Formula, Space group, System, Functional, Remark, "Equilibrium E_a for Ni-vacancy-assisted diffusion from the ground-state site, Ni-rich [eV]", "Equilibrium activation energy for diffusion by the Al vacancy mechanism, relative to its most stable site (Ni-rich limit) [eV]", "Equilibrium activation energy for diffusion by the Ni vacancy mechanism, relative to its most stable site (Al-rich limit) [eV]", "Equilibrium E_a for Al-vacancy-assisted diffusion from the ground-state site, Al-rich [eV]"
Ni2Al3, P-3m1, "dissolved Cd, rich limits set by the pure elements or spontaneous vacancies, ignoring other compounds", PBEsol on r2SCAN geometries, the same calculation in r2SCAN missed its lab check; this route is in doubt, 6.43, 2.69, 2.72, 4.16